Simulation summary

Q: What does r²SCAN on PBEsol geometries give for P randomly substituted for Si in cubic NiSi2 (space group Fm-3m) (12.1 defects per 100 lattice sites, i.e. 18% of the Si sublattice)?
A: The density of states at the Fermi level is 0.30 states/(eV atom).

Q: What does ωB97M-V/SMD//B3LYP-D4 with 12 explicit outer waters give for the ligand exchange reaction [Mn(H2O)6]²⁺ + NH2OH → [Mn(NH2OH)(H2O)5]²⁺ + H2O in water (ligand, in any protonation state: hydroxylamine) (remark: this method missed its lab check; the method's mean absolute error on like measurements is 1.8 log units)?
A: The log10 of the association constant at 25 °C is 1.8 and the Δ_rG° at 25 °C is -10.2 kJ/mol.

Q: What does RPBE-D3//r²SCAN+rVV10 give for MeOH adsorbed on hydroxylated monoclinic HfO2(001), with 7.6 bridging OH per nm² (intact molecule, surface coverage 0.95 nm^-2) (remark: not checked against measurements)?
A: The adsorption energy E_ads (negative = exothermic) is -0.86 eV.

Task: estimate the r2SCAN result for the O-Zn pair (O_P–Zn_Ga) in zinc-blende GaP (net magnetization 0 μB (q = 0), 1 μB (q = -1)) (remark: one charge is never the lowest (negative U)).
Answer: mass-weighted lattice relaxation ΔQ between the 0 and -1 charge states 6.86 amu^½ Å and largest atom displacement on changing charge state, 0/-1 0.68 Å

Q: What does RPBE give for diffusion of the Al vacancy along the coincidence interface of RuAl(110) with Ti-terminated TiN(111) (13:21 supercell match, relative rotation 11.3°, with the strain (1.7% and -1.2%) applied to TiN) (remark: the same calculation in r2SCAN missed its lab check; an idealized interface; not relaxed in its magnetic state)?
A: The minimum migration barrier over directions, relative to the bulk value is -0.12 eV and the migration barrier in the easiest direction minus the bulk's, plus the segregation energy is -1.02 eV.

Q: What does CCSD(T)//ωB97X-D3(BJ) give for the reaction BH2(SiH3)(g) → BH(SiH3)(g) + H(g) (remark: not checked against measurements)?
A: The dissociation energy at 0 K is 4.29 eV.

Task: estimate the r²SCAN-D4//ωB97X-D3(BJ) result for the gas-phase dissociative ionization e⁻ + YH(OEt)2 → YH(OEt)⁺ + OEt + 2 e⁻ (remark: not checked against measurements; a structure keeps a stray imaginary mode).
Answer: thermochemical reaction threshold ΔE(0 K) 10.31 eV

Task: estimate the r²SCAN ΔSCF on HSE06 geometries result for a Si atom (bonded to 1 O at 1.67 Å and 3 C at 1.88 Å; 0.8 Å into the 4H-SiC from the interface at the Si face (0001) of 4H-SiC) in a stack of Al2O3 on (0001) 4H-SiC (remark: atoms' shifts narrowly missed their lab check; one small model of the interface; the frozen core made Si's shifts 12% too large in test molecules).
Answer: silicon 2p binding energy minus its average over the interior of the 4H-SiC 0.37 eV

Task: estimate the HSE06 result for a substitutional Co impurity (Co_Ge) in diamond-cubic Ge (remark: an unsure finite-size correction; spin-orbit coupling matters here, and is left out; less sure for a partly filled d or f shell; a charge may not be stable; this method missed its lab check).
Answer: (1-/2-) level relative to the valence band maximum 0.69 eV and (1-/2-) level's depth below the conduction band minimum 0.07 eV
In experiments on Ge (Fd-3m), the defect level above the valence band is 0.25 eV (for Co, double acceptor, first ionization) and the defect level below the conduction band is 0.31 eV (for Co, double acceptor, A2- state, resistivity).

Q: What does HSE06 ΔSCF on r²SCAN geometries give for a Ga atom (neighbours O at 1.79, 1.85 and 1.89 Å; H at 1.61 Å; nearest metal Ga at 2.99 Å; 1.61 Å from the defect) at an O vacancy holding one H (charge +1; as H on metal; the missing O was bonded to 1 In, 1 Ga and 2 Zn; nearest metals Ga at 1.9 Å, Zn at 2.3 Å, Zn at 2.4 Å, In at 2.5 Å and Zn at 3.2 Å) in InGaZnO4 in the amorphous phase (remark: not checked against measurements; a learned potential made the glass; without the cell's charged background, about 0.2 eV higher per unit of positive charge)?
A: The Ga 2p XPS binding energy shift vs. the mean over Ga atoms in the defect-free film is -0.09 eV.

Q: What does r²SCAN+rVV10 on rescaled rev-vdW-DF2 geometries give for Zn in place of one Ni atom 4.2 Å below the Al/Ni-terminated NiAl(110) surface (remark: the same calculation in rev-vdW-DF2 missed its lab check on pure metals)?
A: The formation energy of substitutional Zn on the Ni site, referenced to solid Zn and ferromagnetic solid Ni is 1.49 eV.

Task: estimate the transition-state theory on optB88-vdW//r²SCAN+rVV10 result for the reaction O-H* + SiMe2(NMe2)2 → O-SiMe2(NMe2)* + HNMe2 (SiMe2(NMe2)2 = bis(dimethylamino)dimethylsilane) on amorphous SiO2 surface with an OH density of 4.1 nm⁻² (surface cell area 1.45 nm², p = 10 Pa) (remark: not checked against measurements; one patch of a glass that a learned potential made; the slab has a lower form).
Answer: base-10 logarithm of the product desorption rate constant in s⁻¹ at 250 °C 12.4

Task: estimate the r²SCAN+rVV10 result for a top Hf atom (originally bonded to 6 F) carrying 2 HCOO (the surface has 2 F fewer) on glassy HfF4 (periodic surface cell, 1.39 nm² in area) (remark: one site of one small amorphous model).
Answer: Bader atomic charge of Hf 2.85 e, combined Bader charge of the ligands -1.31 e, Δz of the Hf atom (positive outward) 0.01 Å, d_min(Hf–surface) 2.05 Å and residual coordination number of the Hf atom to the surface 3

Task: estimate the r2SCAN result for a Zn atom (bonded to 4 O; 3.74 Å from the defect) at interstitial H (charge -1; as H on metal; nearest metals Zn at 1.7 Å, Zn at 1.9 Å, Zn at 2.3 Å, Zn at 2.8 Å and Zn at 3.0 Å) in amorphous Ga-Zn mixed oxide with a molar Ga-to-Zn ratio of 1:1 (remark: such values missed their lab check; a learned potential made the glass; usually not the lowest form at this charge; includes a lasting rearrangement of the glass; the sign means little, as η is near 1).
Answer: electric quadrupole interaction constant C_Q(⁶⁷Zn) -21.2 MHz and electric-field-gradient (EFG) asymmetry η 0.90

Task: estimate the r²SCAN-D4/SMD//B3LYP-D4 with no outer waters result for the aqueous ligand exchange [Ru(H2O)6]³⁺ + C3H5NO2S²⁻ → [Ru(C3H5NO2S)(H2O)3]⁺ + 3 H2O (ligand, in any protonation state: L-cysteinate) (remark: the same calculation in ωB97M-V/SMD missed its lab check; the method's mean absolute error on like measurements is 8.8 log units).
Answer: log10 of the association constant at 25 °C 65.1

Task: estimate the harmonic transition-state theory on r²SCAN+rVV10//rev-vdW-DF2 result for the reaction CCHCHCHCHC* → CCHCHCHCC* + H* on Ir(111) precovered with 5.8 O per nm² (1.03 nm² cell) (remark: the same calculation in rev-vdW-DF2 missed its lab check on clean surfaces' barriers; the barrier may be too high, as the path starts above the reactants' lowest state).
Answer: log10 k_f(200 °C) in s⁻¹ -3.6, log10 k_f(300 °C) in s⁻¹ -0.7, log10 k_f(400 °C) in s⁻¹ 1.3 and log10(k_rev/s⁻¹) at 300 °C, per site at unit coverages 1.0